DFT results

yttrium sesquioxide (Y₂O₃) (No. 148) | r²SCAN | mean surface energy of the equilibrium morphology: 1.365 J/m² | surface area fraction of the dominant form on the equilibrium crystal shape: 19 % | Wulff shape flatness: 1.03 | crystal elongation from the Wulff construction: 1 | sphericity of the equilibrium crystal shape: 0.94 | E_form (5 nm NP): -3.680 eV per atom [experiment: Y2O3 (cubic, Ia-3): mean surface energy 1.66 J/m² (surface enthalpy)]
ZrOSe (P213), interstitial Li | a hydrogen-like model (on r2SCAN's band mass) (remark: a hydrogen-like estimate) | position of the defect's donor level below E_CBM: 0.03 eV | depth ΔE of the deepest defect level from the closer of Ec and Ev: 0.03 eV
Sn7Ge16RuO48 (P1) | HSE06 | calculated energy gap: 2.41 eV
CuZnGaSe3 (Cm) | the study of doping limits (r2SCAN, against HSE06's band edges) | n-type pinning energy below the CBM: 0.32 eV | p-type Fermi-level pinning energy above the valence-band maximum: -0.07 eV | lesser of the p-type doping limit above EV and the n-type doping limit below EC: -0.07 eV
strontium metagermanate (SrGeO₃) (No. 221) | r2SCANh | formation energy: -2.45 eV per atom
HgAu4Ge2S7 (Cc) | r²SCAN | theoretical density: 6.96 g/cm3 | energy relative to competing phases: 110 meV/atom | cohesive energy Ec: 3.19 eV per atom
AgCuAl₂Se₄ (No. 82) | HSE06 | calculated energy gap: 2.24 eV
Ti₃Ge (No. 82) | r²SCAN | incompressibility: 127 GPa